Simulation summary

compound  space group  case  theory  remark  result
CaPdZnGa2  I-4m2, No. 119  -  PBEsol  without LO-TO splitting  highest zone-center phonon frequency 220 cm⁻¹
RuNi2Cu  P-6m2  +1% biaxial strain in the (11-20) plane  r2SCAN  -  lowest optical phonon at the zone centre (negative if imaginary) 90.56 cm⁻¹
MnRhPtAl  F-43m  -  PET-OMat-S (machine-learned potential)  -  volume 14.3 Å³ per atom
SnBrI3  P21  at 4 GPa  HSE06+D3(BJ)  doubtful; without LO-TO splitting  highest zone-center phonon frequency 277 cm⁻¹